First-principles data

Crystal & Symmetry & System & Theory & Remark & Result & experiment \\
\hline
Hf$_3$CO$_2$ & I4/mmm & - & SevenNet-l3i5 (machine-learned potential) & - & shear modulus (Hill average) 85.35 GPa; Young's modulus (Hill average) 231.2 GPa; elastic constant C11 393.1 GPa; elastic constant C12 243.3 GPa; elastic constant C13 190.1 GPa; elastic constant C33 358.4 GPa & - \\
Be2SnZn2S5 & Imm2 & - & r²SCAN & - & volume 19.1 Å³/atom & - \\
HgSnAs2 & I-42d & - & r²SCAN & - & elastic constant C44 35.18 GPa; Poisson's ratio (Hill average) 0.299; longitudinal speed of sound in a polycrystal 3.613 km/s; transverse speed of sound in a polycrystal 1.934 km/s; elastic Debye temperature 210.5 K & - \\
SrClI & P3m1 & - & rVV10 & - & lowest optical phonon at the zone centre (negative if imaginary) 89.04 cm⁻¹ & - \\
ordered ZnTe$_{0.5}$Se$_{0.5}$ & Cm & - & mBEEF & - & calculated band gap 1.55 eV & ZnTe0.5Se0.5 (alloy, F-43m): band gap 2.12 eV \\
NaSnGaF$_6$ & P312 & - & PET-MAD-S 1.6 (machine-learned potential) & without LO-TO splitting & highest zone-center phonon 517 cm-1 & - \\
ferroelectric LiTaO$_3$ & R3c & - & G0W0+BSE & - & binding energy of the lowest direct exciton 0.565 eV; energy of the lowest bright exciton 5.170 eV; refractive index at 589 nm with excitons 2.265 & refractive index 2.175 (single crystal, at 589 nm) \\
In$_2$AlAs$_2$N & Imm2 & - & GGA-PBEsol & - & formation energy -0.15 eV/atom & - \\
SrCaPt3Zn & R3m & +1.5% uniaxial strain along [1-100], other dimensions held & GGA-PBEsol & - & density of states within about 0.2 eV of the Fermi level 0.291 states/eV per atom; energy relative to the unstrained cell 2.720 meV/atom; uniaxial stress, positive in tension 3.004 GPa & - \\
CdSc$_2$SeTe$_3$ & P1 & - & GGA-PBEsol & - & lowest optical phonon at the zone centre (negative if imaginary) 35.60 cm⁻¹; mean electronic relative permittivity 7.770; long-wavelength refractive index (mean over directions) 2.787 & - \\
Ti$_2$PtAu & P4/mmm & on the lattice of Ti2PtPd & optB86b-vdW & - & calculated band gap 0.00 eV & - \\
ordered Sc$_{0.25}$Al$_{0.75}$N & R3m & +1.5% biaxial strain in the (0001) plane, other dimensions held & GGA-PBEsol & - & lowest optical phonon at the zone centre (negative if imaginary) 101.5 cm⁻¹; mean electronic relative permittivity 5.437; long-wavelength refractive index (mean over directions) 2.332; birefringence (extraordinary less ordinary index) -0.056 & - \\